{"formula": "Cd₂HgSSe₂(112̄0) surface", "sg": "P3m1, trigonal", "case": "4.3 Å thin film", "xc": "r2SCAN+SOC", "ionization energy [eV]": 5.87}
{"formula": "TaTcIrAl", "sg": "F4̄3m, cubic", "xc": "PET-OMat-S (machine-learned potential)", "formation energy [eV per atom]": -0.72}
{"formula": "MnAlF5", "sg": "Cmcm", "case": "Ga substituting for Al, 1 in 6", "xc": "r2SCAN meta-GGA", "lattice constant a [Å]": 3.612, "lattice constant b [Å]": 9.907, "lattice constant c [Å]": 9.526, "mean distance from the doped site to its 6 nearest neighbours [Å]": 1.874, "change in volume per atom [%]": 1.191}
{"formula": "La6NiSn2", "sg": "P31m", "xc": "DFT (PBEsol)", "density of states within about 0.4 eV of the Fermi level [states/eV per atom]": 1.183}
{"formula": "Cs2CuAuCl6", "sg": "I4/mmm", "case": "(100) surface, 10.7 Å film", "xc": "HSE06 hybrid DFT", "theoretical smallest direct gap [eV]": 1.674}
{"formula": "TiSnS₂Se₂(110) surface", "sg": "Imm2, orthorhombic", "case": "15.3 Å thin film", "xc": "optB88-vdW", "electron affinity [eV]": 5.63}
{"formula": "Pd₇CuAu", "sg": "Cm, monoclinic", "xc": "optPBE-vdW", "density of states within about 0.4 eV of the Fermi level [states/eV per atom]": 1.454, "energy of mixing from Pd7Cu2 and Pd7Au2 in the C2/m structure [meV/atom]": -1.189}
{"formula": "UWO4F4", "case": "sheet", "xc": "HSE06 hybrid DFT", "remark": "doubtful: the cell and its end members may not have kept one structure", "energy of mixing from UO2F2 and WO2F2 as such sheets [meV/atom]": 4.267}
{"formula": "AuCuIn₄", "sg": "P4/mmm, tetragonal", "case": "neutral missing gold atom, 24-atom supercell", "xc": "vdW-DF2", "density of states within about 0.4 eV of the Fermi level [states/eV per atom]": 0.379}
{"formula": "Sr2SeI2", "sg": "C2/m", "xc": "r2SCAN+D3(BJ)", "volume [Å³ per atom]": 38.7}
{"formula": "SnPbSi₄Ge₆", "sg": "C2, monoclinic", "xc": "r2SCAN meta-GGA", "hole mass (harmonic mean over directions) [m_e]": 0.094, "shear modulus (Hill average) [GPa]": 50.33, "Young's modulus (Hill average) [GPa]": 121.8, "energy of mixing from SnSi2Ge3 and PbSi2Ge3 in the C2221 structure [meV/atom]": 0.961, "Poisson's ratio (Hill average)": 0.211, "longitudinal speed of sound in a polycrystal [km/s]": 5.197}
{"formula": "SrBeAsH", "sg": "P3m1", "case": "(11-20) surface, 5.9 Å film", "xc": "HSE06 hybrid DFT", "theoretical smallest direct gap [eV]": 2.174}